{"compound": "IrSb2Sc6", "space_group": "P-62m, #189", "system": "(10-10) slab, 13.2 Å thick film", "method": "r2SCAN meta-GGA", "mean distance to the closest neighbouring atom [angstrom]": 2.821, "slab thickness d between the centres of the outermost atoms [angstrom]": 11.37, "closest atom–atom distance [angstrom]": 2.614}
{"compound": "AgS2Y", "space_group": "P3m1, #156", "system": "(11-20) slab, 8.0 Å thick film", "method": "HSE06 hybrid DFT", "mean distance to the closest neighbouring atom [angstrom]": 2.493, "slab thickness d between the centres of the outermost atoms [angstrom]": 6.401, "closest atom–atom distance [angstrom]": 2.379}
{"compound": "Fe3In", "space_group": "P6_3/mmc, #194", "system": "(10-10) slab, 9.3 Å thick film", "method": "r2SCAN meta-GGA", "mean distance to the closest neighbouring atom [angstrom]": 2.499, "slab thickness d between the centres of the outermost atoms [angstrom]": 8.199}
{"compound": "Ir4Ni", "space_group": "I4/m, #87", "system": "(100) slab, 11.9 Å thick film", "method": "r2SCAN meta-GGA", "mean distance to the closest neighbouring atom [angstrom]": 2.616, "slab thickness d between the centres of the outermost atoms [angstrom]": 11.12, "closest atom–atom distance [angstrom]": 2.580}
{"compound": "AsPt2SnSr", "space_group": "P2_1/m, #11", "system": "(010) slab, 6.7 Å thick film", "method": "r2SCAN meta-GGA", "mean distance to the closest neighbouring atom [angstrom]": 2.679, "slab thickness d between the centres of the outermost atoms [angstrom]": 4.846, "closest atom–atom distance [angstrom]": 2.399}
{"compound": "Co3AuSn2", "system": "(10-10) film, about 11 Å thick (on the ordered crystal's own axes), with In for the outermost Sn", "method": "GGA-PBEsol", "mean distance to the closest neighbouring atom [angstrom]": 2.551, "thickness excluding van der Waals radii [angstrom]": 10.10, "distance from a substituted site to the nearest host atom in the film [angstrom]": 2.600}
{"compound": "lapieite (CuNiS3Sb)", "system": "(010) slab, 7.4 Å thick film", "method": "r2SCAN meta-GGA", "mean distance to the closest neighbouring atom [angstrom]": 2.237, "slab thickness d between the centres of the outermost atoms [angstrom]": 5.935, "closest atom–atom distance [angstrom]": 2.110}
{"compound": "Au2La3Si4", "space_group": "C2/m, #12", "system": "(010) slab, 6.4 Å thick film", "method": "r2SCAN meta-GGA", "mean distance to the closest neighbouring atom [angstrom]": 2.627, "slab thickness d between the centres of the outermost atoms [angstrom]": 4.328, "closest atom–atom distance [angstrom]": 2.307}
{"compound": "Co3Ni", "space_group": "Pmmn, #59", "system": "(100) slab, 11.9 Å thick film", "method": "r2SCAN meta-GGA", "mean distance to the closest neighbouring atom [angstrom]": 2.413, "slab thickness d between the centres of the outermost atoms [angstrom]": 10.04, "closest atom–atom distance [angstrom]": 2.379}
{"compound": "Br5Ca4P", "space_group": "C2/m, #12", "system": "(010) slab, 4.2 Å thick film", "method": "HSE06 hybrid DFT", "mean distance to the closest neighbouring atom [angstrom]": 2.794, "slab thickness d between the centres of the outermost atoms [angstrom]": 3.605, "closest atom–atom distance [angstrom]": 2.691}
{"compound": "GaIn2Zr", "space_group": "I4/mmm, #139", "system": "(100) slab, 4.1 Å thick film", "method": "r2SCAN meta-GGA", "mean distance to the closest neighbouring atom [angstrom]": 2.834, "slab thickness d between the centres of the outermost atoms [angstrom]": 2.176, "closest atom–atom distance [angstrom]": 2.673}
{"compound": "wurtzite lithium bromide", "system": "(10-10) slab, 3.6 Å thick film", "method": "GGA-PBEsol", "mean distance to the closest neighbouring atom [angstrom]": 2.426, "slab thickness d between the centres of the outermost atoms [angstrom]": 1.638, "closest atom–atom distance [angstrom]": 2.426}
{"compound": "Ni5Sc4Zn", "space_group": "P4/mmm, #123", "system": "(110) slab, 8.8 Å thick film", "method": "r2SCAN meta-GGA", "mean distance to the closest neighbouring atom [angstrom]": 2.547, "slab thickness d between the centres of the outermost atoms [angstrom]": 6.872, "closest atom–atom distance [angstrom]": 2.403}
{"compound": "L12 NbRh3", "system": "(311) slab, 3.5 Å thick film", "method": "r2SCAN meta-GGA", "mean distance to the closest neighbouring atom [angstrom]": 2.514, "slab thickness d between the centres of the outermost atoms [angstrom]": 2.323, "closest atom–atom distance [angstrom]": 2.427}
{"compound": "Co2Ru3", "space_group": "P-3m1, #164", "system": "(10-10) slab, 9.1 Å thick film", "method": "GGA-PBEsol", "mean distance to the closest neighbouring atom [angstrom]": 2.480, "slab thickness d between the centres of the outermost atoms [angstrom]": 7.636, "closest atom–atom distance [angstrom]": 2.364}
{"compound": "CCrMn2", "space_group": "Cmcm, #63", "system": "(110) slab, 10.1 Å thick film", "method": "GGA-PBEsol", "remark": "doubtful", "mean distance to the closest neighbouring atom [angstrom]": 2.006, "slab thickness d between the centres of the outermost atoms [angstrom]": 9.752, "closest atom–atom distance [angstrom]": 1.963}
{"compound": "CuScSe2", "space_group": "P3m1, #156", "system": "(11-20) slab, 11.7 Å thick film", "method": "HSE06 hybrid DFT", "mean distance to the closest neighbouring atom [angstrom]": 2.456, "slab thickness d between the centres of the outermost atoms [angstrom]": 10.14, "closest atom–atom distance [angstrom]": 2.375}
{"compound": "F6LiRbRu", "space_group": "P312, #149", "system": "(11-20) slab, 7.9 Å thick film", "method": "r2SCAN meta-GGA", "mean distance to the closest neighbouring atom [angstrom]": 1.945, "slab thickness d between the centres of the outermost atoms [angstrom]": 7.388, "closest atom–atom distance [angstrom]": 1.681}
{"compound": "Se5V", "space_group": "Cmcm, #63", "system": "two-dimensional crystal, 1L", "method": "r2SCAN+D3(BJ)", "mean distance to the closest neighbouring atom [angstrom]": 2.473, "thickness excluding van der Waals radii [angstrom]": 4.810, "cell parameter a [angstrom]": 3.568, "b-axis length [angstrom]": 11.98}
{"compound": "InMg2NaSe4", "space_group": "I-42m, #121", "system": "(100) slab, 9.4 Å thick film", "method": "HSE06 hybrid DFT", "mean distance to the closest neighbouring atom [angstrom]": 2.549, "slab thickness d between the centres of the outermost atoms [angstrom]": 9.306, "closest atom–atom distance [angstrom]": 2.436}
{"compound": "As2BaLi2", "space_group": "I4/mmm, #139", "system": "(100) slab, 9.0 Å thick film", "method": "HSE06 hybrid DFT", "mean distance to the closest neighbouring atom [angstrom]": 2.658, "slab thickness d between the centres of the outermost atoms [angstrom]": 7.218, "closest atom–atom distance [angstrom]": 2.464}
{"compound": "Ruddlesden–Popper LaNaO4Ti", "system": "(100) slab, 9.4 Å thick film", "method": "HSE06 hybrid DFT", "mean distance to the closest neighbouring atom [angstrom]": 2.034, "slab thickness d between the centres of the outermost atoms [angstrom]": 8.006, "closest atom–atom distance [angstrom]": 1.696}
{"compound": "SrAg2GaSn", "space_group": "Imm2", "system": "(010) surface, 9.0 Å film", "method": "r2SCAN meta-GGA", "mean distance to the closest neighbouring atom [angstrom]": 2.777, "slab thickness d between the centres of the outermost atoms [angstrom]": 7.076, "closest atom–atom distance [angstrom]": 2.545}
{"compound": "CoFe3Ni6", "space_group": "P2_1/m, #11", "system": "(010) slab, 4.0 Å thick film", "method": "r2SCAN meta-GGA", "mean distance to the closest neighbouring atom [angstrom]": 2.383, "slab thickness d between the centres of the outermost atoms [angstrom]": 2.068, "closest atom–atom distance [angstrom]": 2.359}